{"compound": "vacuum-separated HfO2 (010) slab containing 4 cation planes and constructed from the non-centrosymmetric orthorhombic structure (space group Pca2_1)", "system": "polarization along c, H2O adsorbed on both sides, 2 per side per 26 Å² surface cell", "method": "r²SCAN+rVV10", "remark": "not checked against measurements", "energy relative to the bulk monoclinic (P21/c) phase and free H2O at 0 K [meV per cation]": -13.6, "energy of the crystal that it was cut from relative to the bulk monoclinic (P21/c) phase [meV per cation]": 44.8}
{"compound": "gas-phase reaction SnEt → Sn + Et", "method": "PBE0-D3(BJ)", "Sn-C distance to the leaving ligand in the reactant [Å]": 2.199, "total Wiberg-Mayer bond order to the leaving ligand": 0.94, "relaxed force constant of the bond that breaks [N/m]": 170, "Bader charge on the leaving ligand in the reactant [e]": -0.43, "electronic dissociation energy to unrelaxed fragments [kJ/mol]": 240}